CsHgNO3Cl2 [P63/mmc], +0.5% biaxial strain in the (10-10) plane
functional: DFT-r2SCAN
unit-cell edge length c: 11.47 angstrom
D$_{calc}$: 4.419 g/cm^3
avg. NN distance r$_{NN}$: 1.933 angstrom
shortest Cl–X distance (X in the first shell): 2.315 angstrom
longest Cl bond length in the first coordination shell: 2.315 angstrom
lattice strain perpendicular to the (10-10) planes: -0.380 %